Calculated properties

| Crystal | Space group | Functional | net magnetization [μB per atom] |
|---|---|---|---|
| Ti5Ni4Zn | P4/mmm | r²SCAN | 0.00 |
| FeCuAl | P4/nmm, tetragonal | r²SCAN | 0.77 |
| Eu<sub>2</sub>SiO<sub>4</sub>(CO<sub>3</sub>) | P-1, triclinic | r²SCAN | 1.09 |
| Ce<sub>3</sub>Ru<sub>2</sub>In<sub>3</sub> | C2/m, monoclinic | r²SCAN | 0.15 |
| Ta2Cr4Si5 | Ibam | r²SCAN | 0.00 |
| Cs<sub>2</sub>MnTaS<sub>4</sub> | Fddd, orthorhombic | r2SCAN+rVV10 | 0.50 |
| Y<sub>2</sub>Mn<sub>5</sub>B<sub>4</sub> | Fmmm, orthorhombic | r²SCAN | 0.93 |
| CrFe<sub>5</sub> | Cmmm, orthorhombic | r²SCAN | 1.72 |
| MgV<sub>4</sub>Ru<sub>5</sub> | P4/mmm, tetragonal | r²SCAN | 0.15 |
| Tl<sub>3</sub>AcPu<sub>2</sub>Se<sub>6</sub> | C2/m, monoclinic | r2SCAN+rVV10 | 0.00 |
| Ba<sub>2</sub>ZnAl<sub>5</sub> | Cmcm, orthorhombic | r²SCAN | 0.05 |
| Ti5Fe3 | P4/mmm | r²SCAN | 0.05 |
| CsU<sub>2</sub>O<sub>6</sub> | Imma, orthorhombic | r2SCAN+U | 0.00 |
| La<sub>10</sub>In<sub>3</sub>Sn<sub>3</sub> | P-62m, hexagonal | r²SCAN | 0.27 |
| La2ScAu2 | P4/mbm | r²SCAN | 0.03 |
| TiV<sub>5</sub>Au<sub>2</sub> | P-4m2, tetragonal | r²SCAN | 0.00 |
| Ti12RhAl3 | P4/mmm | r²SCAN | 0.00 |
| CrVS<sub>4</sub> | P-6m2, hexagonal | r2SCAN+rVV10 | 0.17 |
| KCr5Te6Se2 | C2/m | r2SCAN+rVV10 | 1.07 |
| ZrTi<sub>5</sub>Ni<sub>6</sub> | Cmmm, orthorhombic | r²SCAN | 0.00 |
| Sr<sub>2</sub>Y<sub>3</sub>Sn<sub>4</sub> | P2<sub>1</sub>/c, monoclinic | r²SCAN | 0.10 |
| W<sub>3</sub>CrB<sub>2</sub> | Fmm2, orthorhombic | r²SCAN | 0.27 |
| FePd2Pt8 | C2/m | r²SCAN | 0.57 |
| Sc<sub>2</sub>HfNi<sub>9</sub> | P6<sub>3</sub>/mmc, hexagonal | r²SCAN | 0.08 |